Computed values

The (Lu$_{\mathrm{Hf}}$–Zr$_{\mathrm{Hf}}$) defect complex in monoclinic HfO$_{2}$ [P2$_{1}$/c] (charge state 0, total spin 1/2, approximate point group C1) was studied in DD-PBE0 on HSE06 geometries, where its N↑ − N↓ summed over all Hf atoms equals -0.03 electrons, its N↑ − N↓ summed over all Lu atoms equals 0.00 electrons, its N↑ − N↓ summed over all O atoms equals 1.03 electrons and its N↑ − N↓ summed over all Zr atoms equals 0.00 electrons.
Within PBEsol on HSE06 geometries, the (N$_{\mathrm{O}}$–N$_{\mathrm{O}}$) defect complex in HfZrO$_{4}$ [Pc] (polar orthorhombic phase, Hf and Zr in alternating (001) planes, charge state -1, S = 1/2, at the O site with 2 Hf and 1 Zr neighbours (mean 2.11 Å) and the O site with 2 Hf and 2 Zr neighbours (mean 2.19 Å), approximate C1 symmetry) (remark: this charge is never the stable one) is found to have a N↑ − N↓ summed over all Hf atoms of 0.01 electrons, a N↑ − N↓ summed over all N atoms of 0.81 electrons, a N↑ − N↓ summed over all O atoms of 0.19 electrons and a N↑ − N↓ summed over all Zr atoms of 0.00 electrons.